First-principles data

## SnIn2Au4Sb (I4/mmm), Ga incorporated on the Sn sublattice, on 1 of 4 sublattice sites
r2SCAN meta-GGA results
remark: doubtful
density of states within about 0.4 eV of the Fermi level: 0.355 states/eV per atom

## SnCdGe2O6 (001) surface (C2/c), t_film = 7.9 Å
r2SCAN meta-GGA results
electron affinity: 3.8 eV

## Au4InGa2 (R-3m), (10-11) surface, 10.9 Å film
r²SCAN+SOC results
remark: doubtful: it includes the strain energy of another functional's geometry
surface energy: 0.6 J/m2

## Al2CuNi3 (100) surface (Cmmm), t_film = 6.9 Å
HSE12s results
theoretical band gap: 0.0 eV

## delafossite YCuO2 (R-3m), Ge substituting for Cu, 1 in 7
r²SCAN+D3(BJ) results
remark: doubtful
theoretical widest gap near the Fermi level: 0.621 eV
lab value: undoped YCuO2 (phase not stated): optical gap = 3.5 eV

## Ga2B3P5 (Cm)
r2SCAN meta-GGA results
density: 3.693 g/cm³
mean distance to the nearest neighbour: 2.048 Å
lattice constant a: 11.37 Å
lattice constant b: 3.433 Å
lattice constant c: 8.553 Å
β of the conventional cell: 118.3 °

## Zn3Cd2Mg3O8 (P3m1), neutral Mg-site vacancy (site 1 of 3), 48-atom supercell, elemental reference states
vdW-DF2 results
remark: doubtful: it includes the strain energy of another functional's geometry
formation energy: 8.3 eV

## ZnIr3Sc2 (10-10) surface (P-3m1), t_film = 11.5 Å
EV93 results
density of states within about 0.2 eV of the Fermi level: 0.501 states/eV per atom

## Sn3Mg4Ca (P4/mmm), Cd incorporated on the Mg sublattice, doped with 12.5% cadmium
AM05 results
density of states within about 0.4 eV of the Fermi level: 0.283 states/eV per atom

## AlRuTi4N2 (P-6m2)
PET-OMAD-S (machine-learned potential) results
formation energy: -1.3 eV/atom

## Sn2InNi2, (100) thin film, ~9 Å thick ({100} of the parent tetragonal lattice), outermost Sn replaced by Bi
WC results
remark: doubtful
density of states within about 0.2 eV of the Fermi level: 0.528 states/eV per atom

## MoZrTi2Se8 (C2/m), 2D slab, 2-layer
HSE06 hybrid DFT results
density of states within about 0.2 eV of the Fermi level: 0.179 states/eV per atom
spin polarisation near the Fermi level: 73.77 %
largest spin moment on one atom: 1.767 μB

## magnesium orthosilicate (010) surface (Fddd), t_film = 11.6 Å
DFT-LDA results
electron affinity: 4.0 eV

## AlPt2Mg (100) surface (I4/mmm), t_film = 6.1 Å
HSE06 hybrid DFT results
work function: 4.3 eV

## GaAu, (10-10) thin film, film thickness ~10 Å
BEEF-vdW results
density of states within about 0.2 eV of the Fermi level: 0.437 states/eV per atom

## VAu3 (P4/nmm), (100) surface, 9.3 Å film
r²SCAN+SOC results
remark: doubtful: it includes the strain energy of another functional's geometry
surface energy: 1.2 J/m2